{"formula": "freestanding ZrO2 membrane with (001) faces and 6 cation layers, derived from the antipolar orthorhombic Pbca polymorph", "case": "orientation indexed to a 10.1 × 5.3 × 5.1 Å cell, clean slab, 1 substitutional La at Zr sites with 1 interstitial H in each 53 Å² lateral cell, dopants in cation layer 1 from the surface", "xc": "r2SCAN on r2SCAN+rVV10 geometries", "remark": "not checked against measurements; includes a lasting rearrangement of the host", "dopant solution energy (H2O and hexagonal La2O3 consumed, monoclinic ZrO2 formed) [eV per La]": -2.186, "change in the vacuum level difference across the slab relative to the undoped slab (surface closer to the dopants minus surface farther away) [eV]": -0.37}
{"formula": "free-standing (111) slab of polar orthorhombic (Pca21) HfO2 with 6 cation layers", "case": "polar axis c, with 1 × (OH⁻ added on the positive face and H⁺ added on the negative face), doped with 1 La for Hf and 1 interstitial H per 45 Å² cell, dopants in the middle layers", "xc": "r2SCAN on r2SCAN+rVV10 geometries", "remark": "not checked against measurements", "dopant solution energy (H2O and hexagonal La2O3 consumed, monoclinic HfO2 formed) [eV per La]": 0.632}
{"formula": "M-phase (P21/c) Hf0.5Zr0.5O2 (-111) film with 6 layers of metal ions and vacuum on both sides", "case": "Hf and Zr in alternate planes, with 2 H2O taken up on each face, doped with 1 La for Hf and 1 interstitial H per 44 Å² cell, dopants in the outermost cation layer at the face with the higher vacuum level before doping", "xc": "LDA on r2SCAN+rVV10 geometries", "remark": "not checked against measurements", "dopant solution energy (H2O and hexagonal La2O3 consumed, monoclinic HfO2 formed) [eV per La]": -0.869}